{"compound": "RuIrCo3(110) surface", "space_group": "I4mm", "system": "film thickness 5.5 Å", "method": "DFT (PBEsol)", "density of states N(E) averaged over approximately EF ± 0.2 eV [states/eV per atom]": 1.643, "spin polarization around the Fermi energy [%]": -35.12, "largest single-site spin moment (m_max) [μB]": 1.774}
{"compound": "ordered WS0.5Se1.5", "space_group": "P3m1", "method": "DFT (PBEsol)", "calculated largest gap near EF [eV]": 0.766, "calculated E_gap (HOMO-LUMO) [eV]": 0.766}
{"compound": "CsCl-type IrGa", "space_group": "Pm-3m", "system": "(110) surface, 4.3 Å film", "method": "LDA (VWN)", "remark": "doubtful: it includes the strain energy of another functional's geometry", "specific surface energy [J m-2]": 2.03}
{"compound": "zinc-blende boron phosphide(110) surface", "system": "film thickness 9.6 Å", "method": "DFT (PBE)", "mean nearest-neighbour distance [Å]": 1.933, "z_max − z_min of the slab's atomic positions [Å]": 8.306, "minimum interatomic distance [Å]": 1.894}
{"compound": "ordered Hf0.5Zr0.5O2", "space_group": "Pmmn", "method": "SevenNet-l3i5 (machine-learned potential)", "volume [Å3/atom]": 11.5}
{"compound": "ordered In0.5Ga0.25Al0.25N", "space_group": "Pm", "method": "HSE06 hybrid DFT", "calculated bandgap [eV]": 2.07}
{"compound": "Al4Sb3P", "space_group": "P-43m", "method": "DFT (PBEsol)", "hole effective mass (harmonic mean over directions) [m0]": 0.200, "max. Γ phonon freq. (computed cell) [cm-1]": 364.1, "excess enthalpy over a mechanical mixture of F-43m AlSb and F-43m AlP [meV/atom]": 45.20}
{"compound": "LiSiNO", "space_group": "Pca21", "system": "neutral Li-on-Si antisite, 32-atom cell, from the pure elements", "method": "MACE-MPA-0 (machine-learned potential)", "formation energy E_f [eV]": 7.53}
{"compound": "ordered PdTe1.75S0.25", "space_group": "R3", "method": "PET-OMat-S (machine-learned potential)", "modulus of rigidity (Hill average) [GPa]": 13.02, "E_Hill [GPa]": 36.67, "max. Γ phonon freq. (computed cell) [cm-1]": 225.0}
{"compound": "TiMoAl4", "space_group": "C2/m", "method": "EAM (force field)", "remark": "doubtful: it relaxed to a cell whose proportions differ from the given one's by over 8%", "modulus of rigidity (Hill average) [GPa]": 19.48, "E_Hill [GPa]": 52.41}
{"compound": "CuAl7", "space_group": "C2/m", "system": "Al-site Cd (site 1 of 4), 1 out of 21", "method": "PBE+D3", "density of states N(E) averaged over approximately EF ± 0.4 eV [states/eV per atom]": 0.381}
{"compound": "ordered SnSe0.5S1.5", "space_group": "P-3m1", "system": "isolated sheet, 1L", "method": "PET-OMat-S+D3(BJ) (machine-learned potential)", "cleavage energy Ecl [J m-2]": 0.32}
{"compound": "ordered Mg0.25Cd0.25Zn0.5S(11-20) surface", "space_group": "P3m1", "system": "film thickness 9.8 Å", "method": "r2SCAN meta-GGA", "valence band maximum below the vacuum level [eV]": 6.25}
{"compound": "fluorite-type strontium fluoride", "system": "Sr-site In, 1 out of 8", "method": "WC", "remark": "doubtful: it includes the strain energy of another functional's geometry", "ΔE_sub [eV]": 6.24}
{"compound": "MoSi3C4", "space_group": "P3m1", "system": "B substituting for C (site 4 of 4), 1 in 16", "method": "MACE-MPA-0 (machine-learned potential)", "ΔE_sub [eV]": 1.99}
{"compound": "SnSSe", "space_group": "C2/m", "system": "isolated sheet, 2-layer stack", "method": "HSE06 hybrid DFT", "calculated minimum direct energy gap [eV]": 1.556}
{"compound": "r-boron nitride", "space_group": "R3m", "system": "isolated sheet, 3-layer stack", "method": "rev-vdW-DF2", "electron band mass [m0]": 0.50}
{"compound": "demicheleite-(Cl) (bismuth sulfochloride)", "system": "neutral interstitial Cl, 24-site supercell, all Δμ = 0 relative to the elemental phases", "method": "PET-OMat-S+D3(BJ) (machine-learned potential)", "formation energy E_f [eV]": 0.66}
{"compound": "zinc silicon nitride (ZnSiN2)", "space_group": "P3m1", "system": "(11-20) slab, film thickness 7.7 Å", "method": "DFT (PBE)", "valence band maximum below the vacuum level [eV]": 5.20}
{"compound": "Sc3CoC4(100) surface", "space_group": "Immm", "system": "film thickness 8.5 Å", "method": "r2SCAN meta-GGA", "calculated bandgap [eV]": 0.00, "lab value": "bulk Sc3CoC4 (Immm): band gap 0 eV (a metal, no gap)"}
{"compound": "VW2CN2", "space_group": "Amm2", "system": "(010) surface, 8.5 Å film", "method": "r²SCAN+rVV10", "work function φ [eV]": 4.65}
{"compound": "GeSb2Se4", "system": "neutral Se monovacancy (site 2 of 4) in a sheet, cell size N_atoms = 28", "method": "PBE0@PBE", "remark": "doubtful", "electron affinity [eV]": 4.23}
{"compound": "delta-WN", "space_group": "P-6m2", "system": "(11-20) surface, 9.9 Å film", "method": "r2SCAN meta-GGA", "specific surface energy [J m-2]": 1.86}
{"compound": "ordered Al0.25Ga0.75P", "space_group": "P-43m", "system": "neutral P monovacancy, cell size N_atoms = 32", "method": "DFT (PBE)", "remark": "doubtful", "M_tot per cell [μB]": 0.326, "largest single-site spin moment (m_max) [μB]": 0.023}
{"compound": "Y2PtPdBi2", "space_group": "R3m", "method": "PET-MAD-S 1.6 (machine-learned potential)", "second-order elastic constant C44 [GPa]": 35.22, "Poisson's ratio (Hill)": 0.320, "speed of sound (longitudinal, polycrystalline) [km/s]": 3.759, "polycrystalline transverse sound velocity [km/s]": 1.933, "Debye temperature derived from elastic moduli [K]": 220.7}
{"compound": "low cristobalite (silica)", "system": "(001) slab, film thickness 7.0 Å", "method": "DFT (PBEsol)", "specific surface energy [J m-2]": 2.04, "lab value": "SiO2 (amorphous): mean surface energy 0.27 J/m² (surface enthalpy)"}
{"compound": "ZrSnS4", "system": "(110)-oriented film, approximately 8 Å thick, {100} in cubic notation, with selenium replacing the outermost sulfur", "method": "HSE06@PBE", "valence band maximum below the vacuum level [eV]": 6.61}
{"compound": "ordered W0.5Mo0.5N", "space_group": "P3m1", "method": "DFT (PBEsol)", "formation energy per atom [eV atom⁻¹]": -0.29}
{"compound": "sodium ferrate (Na2FeO4)", "space_group": "Cmcm", "system": "Na-site Mg (6-fold site), 8.33% Mg-doped", "method": "r²SCAN+rVV10", "M_tot per cell [μB]": 13, "largest single-site spin moment (m_max) [μB]": 1.485}
{"compound": "Ni3Sn4(001) surface", "space_group": "C2/m", "system": "film thickness 5.0 Å", "method": "DFT-LDA", "work function φ [eV]": 4.44}
{"compound": "manganese selenide (MnSe)", "space_group": "P-3m1", "system": "neutral O at an interstitial site, Se-rich case, periodic cell with 36 atoms", "method": "DFT-LDA", "remark": "doubtful: it includes the strain energy of another functional's geometry", "formation energy E_f [eV]": -0.84}
{"compound": "hexagonal lanthanum oxide(0001) surface", "system": "film thickness 18.1 Å", "method": "DFT-LDA", "calculated minimum direct energy gap [eV]": 3.895, "lab value": "La2O3 (C-form, Ia-3): optical gap 5.6 eV (film, onset of strong absorption, UV absorption edge)"}